Simulation summary

Crystal  Case  Functional  Remark  Initial-state ΔBE(O 1s) vs. the O mean in the defect-free film [eV]
low-density non-crystalline InGaZnO₄ (mass density 4.75 g/cm³)  O atom (neighbours Ga at 1.85 Å (which has 4 O), Ga at 1.88 Å (4 O), In at 2.20 Å (6 O)), no defects, quench #6  DFT-r2SCAN  not checked against measurements; a learned potential made the glass  -0.25